{"compound": "K2PbO3", "space_group": "Cmc21", "method": "HSE06+D3", "theoretical electronic band gap [eV]": 2.9}
{"compound": "Lu3C2Cl", "space_group": "P-3m1", "method": "r²SCAN", "E_f [eV/atom]": -1.1}
{"compound": "PdSeS", "space_group": "P21/c", "method": "vdW-DF3-opt2", "volume [Å3/atom]": 20}
{"compound": "BiSbPoS2", "space_group": "P21/c", "method": "r2SCAN+rVV10", "total magnetic moment per atom [μ_B/atom]": 0.0}